Calculated properties

Compound & Space group & Case & Theory & Remark & Surface energy [J m-2] \\
\hline
Os$_{2}$GaAl$_{3}$(110) slab & C2 & - & r2SCAN+rVV10 & may be polar & 2.4 \\
Ni$_{2}$Tl$_{2}$Ga(0001) slab & P$\bar{3}$m1 & no spin & r2SCAN meta-GGA & - & 0.3 \\
HfCoAs & Pnma & (210) surface, no spin & r2SCAN meta-GGA & - & 1.6 \\
dizirconium silicide (Zr$_{2}$Si) & I4/mcm & (211) face & r2SCAN meta-GGA & - & 2.1 \\
Lu$_{2}$InSi$_{2}$(301) slab & P4/mbm & - & r2SCAN meta-GGA & - & 1.1 \\
Hf$_{6}$Pd$_{16}$Si$_{7}$(210) slab & Fm$\bar{3}$m & - & r2SCAN meta-GGA & - & 1.9 \\
trirutile copper(II) tantalate(100) slab & - & - & r2SCAN+U+rVV10 & - & 1.3 \\
Zr2Co3Ga & P63/mmc & (11-23) surface, no spin & DFT (PBEsol) & - & 2.3 \\
SrLaRu$_{2}$O$_{6}$(001) slab & Pmn2$_{1}$ & - & r2SCAN meta-GGA & - & 1.3 \\
Cr3Si-type V$_{3}$Pt(221) slab & - & - & r2SCAN meta-GGA & - & 2.9 \\
NdMgNi4 & F-43m & (331) surface & r2SCAN meta-GGA & - & 1.7 \\
NbMo$_{7}$(101) slab & P4/mmm & - & r2SCAN meta-GGA & - & 3.2 \\
LiMnSe$_{2}$(103) slab & I$\bar{4}$2d & - & r2SCAN meta-GGA & - & 0.4 \\
IrZn2 & I4/mmm & (001) surface & r2SCAN meta-GGA & - & 0.9 \\
TaPaGa$_{2}$Ca$_{4}$O$_{12}$(1$\bar{1}$2) & P$\bar{1}$ & - & r2SCAN meta-GGA & - & 1.2 \\
Rh$_{2}$ZnAl(111) slab & Fm$\bar{3}$m & - & r2SCAN meta-GGA & - & 2.5 \\